Calculated properties

Calculations on PdAuIn2 in Fm-3m with PET-OMat-S (machine-learned potential) yield a lowest optical phonon at the zone centre (negative if imaginary) of 74.28 cm⁻¹.